{"compound": "the fifth intermediate in the aqueous cleavage of the Ge-N bond of GeF3-NHGe(OH)3 (a cluster model of the oxidised surface of a nitride of Ge) by H2O2 (keeping its O-O bond)", "system": "3 further explicit waters, etchant at 1 mol/L, associative path; at this point: adduct", "method": "ωB97M-V/SMD//B3LYP-D4", "Ge–N(leaving group) Wiberg bond index": 0.46, "intrinsic atomic orbital (IAO) charge on the Ge center [e]": 1.79, "IAO charge on the leaving N [e]": -0.89}